DFT results

Q: What does r²SCAN+rVV10 give for a Si dangling bond (backed by three Si, a centre of the Pb family) near the interface of SiO2 on Si0.75Ge0.25(110) strained to Si (0.7 Å into the Si0.75Ge0.25 from interface 2, total charge 0, reaction: Si• + HF → Si-F + H) (remark: one path at one site in one model; the released atom ends up bonded, not free; not checked against measurements)?
A: The IS energy referenced to the separated reactants, neutral dangling bond and gas-phase HF is 0.10 eV, the ΔE_TS vs. DB⁰ + HF(g) is 1.04 eV and the ΔE_FS vs. DB⁰ + HF(g) is -0.17 eV.